## Sr5Mg2Zn (space group Pbam, #55)
r2SCAN meta-GGA results
remark: metallic, and in good metals electrons carry most of the heat
bulk over shear modulus: 1.55
longitudinal sound speed: 3.36 km/s
transverse sound speed: 1.98 km/s
mean sound speed: 2.19 km/s
Debye temperature: 192 K
minimum lattice thermal conductivity: 0.35 W/(m K)